First-principles data

Fe3Si on c-BN(110)
functional: r2SCAN meta-GGA
interfacial energy per unit area (γ_int): 4.08 J m-2

P6₃/mmc Zr (0001)/Aem2 Bi₂TeO₅ (100)
functional: r2SCAN+rVV10
shortest nearest-neighbor distance across the interface: 1.86 Å
interface dipole Δ: 0.33 eV

R3̄m CuGaO₂ (011̄2)/Fd3̄m ZnGa₂O₄ (100) stack
functional: r2SCAN+rVV10 with HSE06 band edges
valence band offset of CuGaO₂ with respect to ZnGa₂O₄: 3.48 eV
conduction band offset of CuGaO₂ with respect to ZnGa₂O₄: 1.50 eV

Fm3̄m Co₂MnGa (100)/R3̄m NaInS₂ (101̄4)
functional: r2SCAN+rVV10
shortest nearest-neighbor distance across the interface: 2.18 Å
interface dipole Δ: 0.75 eV